We ran r2SCAN+rVV10 on the reaction [CHO2]* + MoO2Cl2 → Cl* + [CHO2]MoO2Cl* at a full inhibitor layer of HCOOH (bound by HCOOH + OH* → CHO2* + H2O; 4.5 per nm²), less one molecule per cell, on amorphous Al2O3 with 7.2 OH per nm² (1.11 nm² cell) (remark: one patch of a glass that a learned potential made; other bonds change too; the slab has a lower form) and found that its reacting Mo-O distance at the transition state is 2.14 Å, its reacting Cl-Al distance at the transition state is 2.26 Å and its reacting Mo-Cl distance at the transition state is 2.96 Å.
When the ligand transfer F* + SiCl2(CH3)2 → Cl* + SiFCl(CH3)2, which hands Cl to a top Hf atom (originally bonded to 5 F and 3 O) on fluorinated (-111) surface of monoclinic HfO$_2$ with 18.3 F atoms per nm² (1.31 nm² cell) is calculated with r2SCAN+rVV10 (remark: the starting site has a lower form; the surface is metastable, as it has a lower form), the ΔE$_{ZPE}$ for the barrier measured from the adsorbed state is 0.00 eV, the ZPE(TS) − ZPE(separated reactants) is 0.02 eV and the zero-point vibrational energy correction to the adsorption energy before reaction is 0.03 eV.
When the reaction Ru(PhEt)(chd)* → Ru(cyclo[CH2CHCHCHCHCH])(PhEt)* + H* on Ru(0001) precovered with 5.0 H per nm² (1.59 nm² cell, PhEt: ethylbenzene, chd: 1,3-cyclohexadiene) is calculated with harmonic transition-state theory on optB88-vdW//rev-vdW-DF2 (remark: the same calculation in rev-vdW-DF2 missed its lab check on clean surfaces' barriers; the search may have missed a lower arrangement of the layer; may be too fast, as any rise to the separated fragments isn't counted), the log10(k$_f$/s⁻¹) at 200 °C is 2.8, the log10(k$_f$/s⁻¹) at 300 °C is 4.6 and the log10(k$_f$/s⁻¹) at 400 °C is 5.9.
We ran DFT-HSE06 on B on Ge's site in alpha-quartz GeO2 [P3121] (in its lowest form at each charge) (remark: not checked against measurements) and found that its relaxation volume of the defect with charge 0 is -8.9 Å³.
When a Zn atom (bonded to 4 O at 1.92 to 2.06 Å) in amorphous In-Ga-Zn-O (In:Ga:Zn = 2:2:1) (defect-free, quenched sample 2) is calculated with r2SCAN with semicore states (remark: such values missed their lab check; a learned potential made the glass; the sign means little, as η is near 1), the nuclear quadrupole coupling constant C_Q of ⁶⁷Zn is 27.1 MHz.
We ran scalar-relativistic r2SCAN on an isolated pair of neutral Al and I atoms (lowest electronic state found, positive if the I end is positive) and found that its dipole moment at R = 1.2 Å is 3.79 D, its dipole moment at R = 1.3 Å is 3.57 D, its dipole moment at R = 1.4 Å is 3.41 D, its dipole moment at R = 1.5 Å is 3.26 D, its dipole moment at R = 1.6 Å is 3.10 D and its dipole moment at R = 1.8 Å is 2.58 D.
When an In atom (bonded to 5 O; 3.40 Å from the defect) at an O vacancy holding one H (charge +1; as H on metal; the missing O was bonded to 2 In and 1 Ga; nearest metals Ga at 1.8 Å, In at 2.3 Å, In at 2.4 Å, Ga at 3.3 Å and In at 3.4 Å) in low-density non-crystalline InGaZnO$_4$ (mass density 5.24 g/cm³) is calculated with LAK on r2SCAN geometries (remark: such values missed their lab check, which had only other elements; a learned potential made the glass; the sign means little, as η is near 1), the ¹¹⁵In NQCC (C_Q) is -151 MHz.
We ran B3LYP-D4/C-PCM on the transition state in the aqueous cleavage of the Ge-Ge bond of GeH(GeH3)(SiH3)-GeH3 (a cluster model of SiGe) by HF (3 further explicit waters, etchant at 1 mol/L, direct path with no adduct; at this point: Ge-F forms, Ge-Ge breaks and 4 H transfers) and found that its length of the Ge–Ge bond to the leaving group is 3.529 Å, its imaginary frequency magnitude is 261 cm⁻¹, its length of the partially formed Ge-F bond is 1.868 Å and its entering group–reaction centre–leaving group angle is 176 °.